We ran transition-state theory with Eckart tunneling on PBE0-D3(BJ)//ωB97X-D3(BJ) on the insertion WF6(g) + SiCl2(g) → W(SiCl2F)F5(g) (remark: the same calculation in ωB97M-V missed its lab check on rates; may be far slower at low pressure) and found that its log10 k_HPL at 100 °C (k in cm³/molecule/s) is -19.8, its log10 k_HPL at 200 °C (k in cm³/molecule/s) is -18.6, its log10 k_HPL at 300 °C (k in cm³/molecule/s) is -17.9 and its log10 k_HPL at 400 °C (k in cm³/molecule/s) is -17.3.
We ran r²SCAN+rVV10 on one Sb atom on free-standing pristine monolayer 1T-HfSe2 (where it lands) and found that its Q_B(Sb) is 0.33 e, its m_Hirshfeld(Sb) is 0.57 μB, its N↑ − N↓ is 1 μB, its r_min(Sb–Se) is 2.68 Å and its r_min(Sb–Hf) is 2.90 Å.